Calculations on an O atom (bonded to 1 In, 1 Ga and 1 Zn at 1.84 to 2.19 Å) in amorphous-phase InGaZnO4 (pristine, quenched model 2) with r²SCAN with semicore states (remark: such values missed their lab check; a learned potential made the glass) yield a quadrupole coupling C_Q of ¹⁷O of 4.76 MHz.